DFT results

r2SCAN+rVV10 run on film of silver bromide (100) on Te2SO7(010) finished: work of separation = 0.191 J/m², shortest distance across = 2.54 Å, interface dipole = 0.382 eV
r2SCAN+rVV10 run on P42/mnm IrO2(101) on I4/mmm TiH2(101), fit 2 finished: work of separation = 3.95 J/m², shortest distance across = 1.66 Å, contact potential = 1.22 eV
r2SCAN+rVV10 run on film of tantalum diboride (10-11) on copper aluminum ditelluride (110) (remark: this method failed a lab check: work of separation) finished: work of separation = 1.14 J/m²
r2SCAN+rVV10 run on P-6m2 TaN(10-10) on P21/c HfO2(11-1) (remark: this method failed a lab check: work of separation) finished: work of separation = 1.24 J/m²
r2SCAN+rVV10 run on film of sodium bromide (100) on PtGeSe(010) finished: work of separation = 0.431 J/m², shortest distance across = 2.86 Å, interface dipole = -0.833 eV
r2SCAN+rVV10 run on film of potassium cuprate(III) (010) on GST(0001) finished: work of separation = 0.164 J/m², shortest distance across = 3.46 Å, interface dipole = -1.24 eV
r2SCAN+rVV10 run on film of β-W(110) on barium stannate (110) (remark: this method failed a lab check: work of separation) finished: work of separation = 3.04 J/m²
r2SCAN+rVV10 run on film of Ba5Sb4(100) on Rb2CaH4(001), lattice match 2 finished: work of separation = 0.231 J/m², shortest distance across = 3.16 Å, interface dipole = 1.76 eV
r2SCAN+rVV10 run on film of tungsten trioxide (001) on calcium metaantimonate (10-12) finished: work of separation = 0.651 J/m², shortest distance across = 2.11 Å, interface dipole = -0.343 eV
r2SCAN+rVV10 run on film of nickel(110) on copper(110), lattice match 3 finished: work of separation = 4.82 J/m², shortest distance across = 2.43 Å, contact potential = -0.210 eV
r2SCAN+rVV10 run on film of aluminum(111) on rhombohedral alumina(01-12), lattice match 4 (remark: this method failed a lab check: work of separation) finished: work of separation = 1.21 J/m²
r2SCAN+rVV10 run on film of calcium fluoride (111) on barium zinc oxysulfide (001) finished: work of separation = 0.318 J/m², shortest distance across = 2.52 Å, interface dipole = -0.593 eV
r2SCAN+rVV10 run on Fm-3m ThO2(110) on F-43m AlP(110) finished: work of separation = 1.90 J/m², shortest distance across = 1.82 Å, interface dipole = -3.62 eV
r2SCAN+rVV10 run on P63/mmc TaS2(0001) on P63/mmc Nb2AlC(0001) finished: work of separation = 3.17 J/m², shortest distance across = 2.44 Å, contact potential = 1.22 eV
r2SCAN+rVV10 run on film of copper diselenide (010) on magnesium iodide (0001) (remark: this method failed a lab check: work of separation) finished: work of separation = 0.229 J/m²
r2SCAN+rVV10 run on film of SrNbO3(010) on strontium titanate (100) (remark: this method failed a lab check: work of separation) finished: work of separation = 3.33 J/m²